Calculated properties

formula	space group	case	theory	remark	result
Pt2CuIn	P4/mmm	monocrystalline with (101) top facet, current flow in the plane of that facet and normal to [010], zero surface specularity	r2SCAN + a Boltzmann size-effect model	not checked against measurements; its bulk resistivity comes from a calculation that missed its lab check	ρ(295 K) of a square wire, w = h = 5 nm 37.8 μΩ cm; ρ(295 K) of a square wire, w = h = 10 nm 22.4 μΩ cm; ρ(295 K) of a square wire, w = h = 20 nm 14.6 μΩ cm
ScNi2Ga	Fm-3m	(001) top surface, current in that plane and perpendicular to [110], single crystal with fully diffuse surfaces	r2SCAN + a Boltzmann size-effect model	not checked against measurements; its bulk resistivity comes from a calculation that missed its lab check	ρ(295 K) of a square wire, w = h = 5 nm 41.8 μΩ cm; ρ(295 K) of a square wire, w = h = 10 nm 31.2 μΩ cm; ρ(295 K) of a square wire, w = h = 20 nm 26.1 μΩ cm
Re3N	P-6m2	monocrystalline with (11-20) top facet, current flow along [1-100], zero surface specularity	r2SCAN + a Boltzmann size-effect model	not checked against measurements; its bulk resistivity comes from a calculation that missed its lab check	ρ(295 K) of a square wire, w = h = 5 nm 34.0 μΩ cm; ρ(295 K) of a square wire, w = h = 10 nm 25.1 μΩ cm; ρ(295 K) of a square wire, w = h = 20 nm 20.7 μΩ cm
MgAg2Cd	Fm-3m	grain-boundary-free, perfectly rough surfaces (p = 0), orientationally averaged	PBEsol + a Boltzmann size-effect model	not checked against measurements; its bulk resistivity comes from a calculation that missed its lab check	ρ(295 K) of a square wire, w = h = 5 nm 22.3 μΩ cm; ρ(295 K) of a square wire, w = h = 10 nm 13.4 μΩ cm; ρ(295 K) of a square wire, w = h = 20 nm 8.83 μΩ cm; ρ(295 K) of a square wire, w = h = 50 nm 6.08 μΩ cm
beta1-Ni3Si	-	monocrystalline with (111) top facet, current flow along [10-1], zero surface specularity	r2SCAN + a Boltzmann size-effect model	not checked against measurements; its bulk resistivity comes from a calculation that missed its lab check	ρ(295 K) of a square wire, w = h = 5 nm 84.7 μΩ cm; ρ(295 K) of a square wire, w = h = 10 nm 60.7 μΩ cm; ρ(295 K) of a square wire, w = h = 20 nm 48.0 μΩ cm
ScRu3C	Pm-3m	grain-boundary-free, perfectly rough surfaces (p = 0), orientationally averaged	r2SCAN + a Boltzmann size-effect model	not checked against measurements; its bulk resistivity comes from a calculation that missed its lab check	ρ(295 K) of a square wire, w = h = 5 nm 39.3 μΩ cm; ρ(295 K) of a square wire, w = h = 10 nm 26.2 μΩ cm; ρ(295 K) of a square wire, w = h = 20 nm 19.4 μΩ cm; ρ(295 K) of a square wire, w = h = 50 nm 15.4 μΩ cm
AuAl	P2_1/m	grain-boundary-free, perfectly rough surfaces (p = 0), orientationally averaged	r2SCAN + a Boltzmann size-effect model	not checked against measurements; its bulk resistivity comes from a calculation that missed its lab check	ρ(295 K) of a square wire, w = h = 5 nm 45.2 μΩ cm; ρ(295 K) of a square wire, w = h = 10 nm 29.2 μΩ cm; ρ(295 K) of a square wire, w = h = 20 nm 21.1 μΩ cm; ρ(295 K) of a square wire, w = h = 50 nm 16.4 μΩ cm
ZrCo2Si2	I4/mmm	monocrystalline with (101) top facet, current flow along [010], zero surface specularity	r2SCAN + a Boltzmann size-effect model	not checked against measurements; its bulk resistivity comes from a calculation that missed its lab check	ρ(295 K) of a square wire, w = h = 5 nm 52.6 μΩ cm; ρ(295 K) of a square wire, w = h = 10 nm 35.5 μΩ cm; ρ(295 K) of a square wire, w = h = 20 nm 26.2 μΩ cm
D022 NbPd3	I4/mmm	(101) top surface, current along [010], single crystal with fully diffuse surfaces	r2SCAN + a Boltzmann size-effect model	not checked against measurements; its bulk resistivity comes from a calculation that missed its lab check	ρ(295 K) of a square wire, w = h = 5 nm 29.9 μΩ cm; ρ(295 K) of a square wire, w = h = 10 nm 21.0 μΩ cm; ρ(295 K) of a square wire, w = h = 20 nm 16.2 μΩ cm
PtAg3	Pm-3m	monocrystalline with (111) top facet, current flow in the plane of that facet and normal to [10-1], zero surface specularity	r2SCAN + a Boltzmann size-effect model	not checked against measurements; its bulk resistivity comes from a calculation that missed its lab check	ρ(295 K) of a square wire, w = h = 5 nm 24.0 μΩ cm; ρ(295 K) of a square wire, w = h = 10 nm 13.4 μΩ cm; ρ(295 K) of a square wire, w = h = 20 nm 7.99 μΩ cm
Ca2Pd3Ge	R-3m	monocrystalline with (0001) top facet, current flow along [11-20], zero surface specularity	r2SCAN + a Boltzmann size-effect model	not checked against measurements; its bulk resistivity comes from a calculation that missed its lab check	ρ(295 K) of a square wire, w = h = 5 nm 67.0 μΩ cm; ρ(295 K) of a square wire, w = h = 10 nm 42.7 μΩ cm; ρ(295 K) of a square wire, w = h = 20 nm 30.0 μΩ cm
α-ThSi2-type LaSi2	-	grain-boundary-free, perfectly rough surfaces (p = 0), orientationally averaged	r2SCAN + a Boltzmann size-effect model	not checked against measurements; its bulk resistivity comes from a calculation that missed its lab check	ρ(295 K) of a square wire, w = h = 5 nm 51.6 μΩ cm; ρ(295 K) of a square wire, w = h = 10 nm 36.9 μΩ cm; ρ(295 K) of a square wire, w = h = 20 nm 29.5 μΩ cm; ρ(295 K) of a square wire, w = h = 50 nm 25.3 μΩ cm